Simulation summary

formula  space group  case  functional  remark  result
β-Ga2O3  C2/m  Co on Ga's site, charge -1, spin 3/2, on the Ga site with 6 O at a mean 2.00 Å, about Cs symmetry  DD-PBE0 on HSE06 geometries  -  net spin on all the Co atoms 2.75 electrons; net spin on all the Ga atoms 0.01 electrons; net spin on all the O atoms 0.24 electrons
monoclinic IGZO  P2/m  Co_Ga, Ga/Zn row ordering, q = +1, S = 3/2, near-Cs symmetry  hybrid DFT (HSE06)  the ground state is unsure  net spin on all the Co atoms 2.53 electrons; net spin on all the Ga atoms 0.01 electrons; net spin on all the In atoms 0.00 electrons; net spin on all the O atoms 0.43 electrons; net spin on all the Zn atoms 0.03 electrons